DFT results

We ran hybrid DFT (HSE06) on a thin (10-10)-oriented layer of La-Pd-Zn-Al compound La3Pd6Zn2Al (~10 Å thick, indexed on the ordered crystal's axes) and found that its workfunction is 3.40 eV.
We ran MS-PBEl on the (010) face of Ga3NAsSb (space group #44) (d_slab = 3.9 Å) (remark: doubtful) and found that its workfunction is 4.00 eV.